First-principles data

methylated amorphous SiO₂ as a model for SiOCH, with 2.8 Si–CH₃ nm⁻² and 1.4 OH nm⁻², reaction O-H* + RuCpEt(CO)2 → O-RuEt(CO)2* + CpH (RuCpEt(CO)2 = dicarbonyl(cyclopentadienyl)(ethyl)ruthenium) at a full inhibitor layer of acetic acid (bound by AcOH + OH* → C2H3O2* + H2O; 0.7 per nm²), 10 Pa gas pressure, 1.45 nm² cell by transition-state theory on optB88-vdW//r2SCAN+rVV10 (remark: not checked against measurements; one patch of a glass that a learned potential made; the slab may have a lower form; with estimated vibrations) -> Arrhenius activation energy at 250 °C, relative to the adsorbed state 1.50 eV, log10 k_fwd (k_fwd in s⁻¹, adsorbed reactant) at 250 °C -2.1, base-10 logarithm of the reverse rate coefficient in s⁻¹ at 250 °C 10.6, Arrhenius activation energy for desorption of the gaseous product at 250 °C 0.98 eV, log10 of the desorption rate constant of the gaseous product in s⁻¹ at 250 °C 8.0, log10 of the reactive sticking coefficient at 250 °C -16.5